Crystal & Symmetry & Theory & Density of states within about 0.4 eV of the Fermi level [states/eV per atom] \\
\hline
Ag$_{5}$Au$_{3}$PdSn$_{3}$ & #156 & r2SCAN+SOC & 0.328 \\